Calculated properties

## In3AlAs2Sb2 in #35, -1% axial strain in the [010] direction
HSE06 hybrid DFT results
longest distance from As to its first shell of neighbours: 2.682 Å
mean transverse strain: 0.262 %